First-principles data

The Si–O complex, with Si substituting for Al and O sitting off-center in the Ni vacancy, in NiAl (space group Pm-3m, no. 221) (CsCl-type structure, 108-site supercell, pair separation 4.56 Å, lattice-site separation 4.75 Å, no shared host neighbors, O coordinated by 4 Al and 1 Ni) was studied in PBEsol on rescaled r2SCAN geometries (remark: not checked against measurements; may include binding to the vacancy beside O), where its binding energy (positive for attraction) equals 0.031 eV.
vacancy-compensated Tm-doped HfO2 (monoclinic, P21/c) with 6.25% Tm on cation sites and 1.56% vacancies on O sites (relaxed lattice parameters and positions (zero stress), one Hf30Tm2O63 SQS, no configurational averaging) was studied in HSE06 on r2SCAN+rVV10 geometries (remark: not checked against measurements; 4f levels left out), where its theoretical band-gap energy (counting any defect levels) equals 5.1 eV.
*CH2C(O)O + *O → *CHC(O)O + *OH on Rh(100) was studied in harmonic transition-state theory on RPBE//rev-vdW-DF2, where its log10 of the site-normalized forward rate constant in s⁻¹ at unit coverages, 200 °C equals 0.0, its log10 of the site-normalized forward rate constant in s⁻¹ at unit coverages, 300 °C equals 2.2, its log10 of the site-normalized forward rate constant in s⁻¹ at unit coverages, 400 °C equals 3.7 and its log10(k_rev/s⁻¹) at 300 °C, per site at unit coverages equals 0.9.
The reaction Si-H + HCl → Si-Cl + H2 of one molecule with one Si-H bond in a-SiCN:H (21 at.% H, Si46N32C26H28) (at one 1.49 Å bond picked for a low transition state and for a low product, with the attacked Si bonded to 1 H, 2 N and 1 C, and the leaving H to 1 Si) was studied in r2SCAN on r2SCAN+rVV10 geometries (remark: not checked against measurements; the glass is a bond-switching model; this glass's gap and easiest reactions may be those of defects), where its reactant complex energy with respect to the isolated molecule and the empty glass equals 0.05 eV.